Computed values

Task: estimate the r2SCAN meta-GGA result for Bi5O2S5 [No. 12].
Answer: formation energy -0.54 eV/atom

Task: estimate the r2SCAN meta-GGA result for AlSr2Ge3 [No. 62].
Answer: formation energy -0.58 eV/atom